Computed values

GGA-PBEsol run on Sc2ZrN2 (R-3m) finished: K0 = 139 GPa